1. ScAuC2 [#38]: SevenNet-l3i5 (machine-learned potential) (remark: doubtful: it relaxed to a cell whose proportions differ from the given one's by over 8%) volume 15 Å³ per atom